Computed values

Compound & Symmetry & System & Functional & Remark & Result \\
\hline
CrAl & Imma & - & PBEsol & - & lattice parameter along the a axis 3.029 Å; unit-cell edge length b 4.165 Å; c 8.151 Å; ρ 5.102 g cm⁻³; average nearest-neighbour interatomic distance 2.418 Å; shortest interatomic distance d_min 2.246 Å \\
In₇GaSe₅S₃ & Pm, no. 6 & free-standing 2D crystal, 2 layers thick & r2SCAN+rVV10 & - & hole effective mass (harmonic mean over directions) 3.592 m_e \\
Hf₃Zr₃Fe₈In₂ & Cm, no. 8 & - & r²SCAN & - & DOS near EF (about ±0.4 eV) 0.898 states/eV per atom; mixing energy relative to Hf₃Fe₄In and Zr₃Fe₄In in the R3̄m structure -6.463 meV per atom \\
CrSeI & Pmmn & sheet, 1 layer & HLE17 & doubtful & work function 7.14 eV \\